1. MgIr2Al (Fm-3m): r2SCAN meta-GGA density 13.02 g/cm^3, formation energy ΔEcp relative to the most competing phases 6 meV/atom, E_coh 5.65 eV/atom, D(EF) 0.23 per eV per atom